First-principles data

Compound; Symmetry; Theory; Remark; Pugh's ductility index (B/G); Speed of sound (longitudinal) [km s⁻¹]; Transverse sound velocity [km s⁻¹]; vm [km s⁻¹]; θ_Debye [K]; κL,min [W/m·K]
BaZnF4; Pnma; DFT-r2SCAN; -; 2.18; 4.27; 2.28; 2.54; 309; 0.82
Mn2IrSi; I-4m2; DFT-r2SCAN; metallic, and in good metals electrons carry most of the heat; 2.35; 4.99; 2.60; 2.91; 367; 1.0